We ran DFT (r2SCAN) on orthorhombic YPd2Si (Pnma, no. 62) and found that its magnetic moment is 0.00 μB per atom.